Calculated properties

Within r2SCAN, Hf2ZnSi (P21/m) is found to have a nearest neighbours (Zn–Si) of 2.42 Å and a nearest neighbours (Hf–Si) of 2.73 Å.

Within r2SCAN+rVV10, K2LiSrBr5 (Cmc21) is found to have a field gradient Vzz (Li) of 0.115 ×10²¹ V/m², a field gradient's asymmetry (Li) of 0.33, a quadrupole coupling size (Li) of 0.111 MHz, a highest NQR line (Li) of 0.057 MHz, a field gradient Vzz (Sr) of -2.42 ×10²¹ V/m² and a field gradient's asymmetry (Sr) of 0.93.

C14H15IO4S (P-1) was studied in r2SCAN+rVV10, where its electron mass (at 22° from [1−11]) equals 4.5 m_e, its electron mass (at 19° from [11−1]) equals 5.0 m_e and its electron mass (at 21° from [1−1−1]) equals 7.7 m_e.

Zr2CoPt3Si4 (P-4m2) was studied in r2SCAN, where its resistivity times mean free path along worst axis equals 115 ×10⁻¹⁶ Ω m².

RbK2Cu2Cl6 (C2/m) was studied in r2SCAN+U+rVV10, where its states at the Fermi level equals 0.42 per eV per atom.

NbTeSe2 (P2/m) was studied in r2SCAN+rVV10, where its energy of formation equals -0.65 eV/atom.

clinopyroxene magnesium metagermanate was studied in r2SCAN, where its elastic constant (C46) equals 23.4 GPa.

Mg2In2S5 (P-3m1) was studied in r2SCAN+rVV10, where its mean Bader charge (Mg) equals 1.71 e, its mean Bader charge (In) equals 1.31 e and its mean Bader charge (S) equals -1.21 e.

Within r2SCAN, FeAl2Se4 (I-4) is found to have a mean Bader basin volume (Fe) of 14.8 Å³, a mean Bader basin volume (Al) of 6.3 Å³ and a mean Bader basin volume (Se) of 36.0 Å³.

MgHf2ZrN4 (Imma) was studied in r2SCAN, where its electrons per atom (filled shells, Hf 5d) equals 2.3, its band centre from the Fermi level (filled shells, Hf 5d) equals -4.93 eV, its electrons per atom (filled shells, Zr 4d) equals 2.4, its band centre from the Fermi level (filled shells, Zr 4d) equals -4.39 eV, its electrons per atom (filled shells, N 2p) equals 4.3 and its band centre from the Fermi level (filled shells, N 2p) equals -5.11 eV.

Within r2SCAN+rVV10, CsAgPS3 (C2/m) is found to have a field gradient Vzz (P) of -1.64 ×10²¹ V/m² and a field gradient's asymmetry (P) of 0.49.

ScFe2SiC (Cmcm) was studied in r2SCAN, where its energy of formation equals -0.42 eV/atom.